Computed values

Crystal & Space group & System & Method & Longest I bond length in the first coordination shell [Å] & Mean strain normal to the load axis [%] \\
\hline
Cs2Hg2Br2I3Cl & Pm & -1.6% uniaxial strain along [001] & r²SCAN & 2.782 & 0.315 \\